Calculated properties

[ωB97M-V/SMD//B3LYP-D4 with no outer waters] the aqueous conversion of [Ni(C4H5NO4)(H2O)3] (octahedral, triplet, ligand bound by 1 amine N and 2 carboxyl O) to [Ni(C4H5NO4)(H2O)4] (octahedral, triplet, ligand bound by 1 amine N and 1 carboxyl O), balanced by liquid water; ligand, in any protonation state: iminodiacetate (remark: not checked against measurements): standard Gibbs energy change at 25 °C = 36.8 kJ/mol
[r2SCAN+rVV10] ferroelectric Pca2_1 Hf0.5Zr0.5O2(001) film sandwiched between O-terminated RuO2(100) electrodes under short-circuit conditions, 4 cation planes thick, ordered alloy, rutile RuO2 strained to fit the film, abrupt single-domain model, polarization counted from cubic fluorite, polarity named as it started, planes counted from the interface that the polarization points away from (remark: not checked against measurements; the film distorted out of its phase): out-of-plane polar cation-anion offset in cation plane 2 = -0.04 Å, out-of-plane polar cation-anion offset in cation plane 3 = 0.10 Å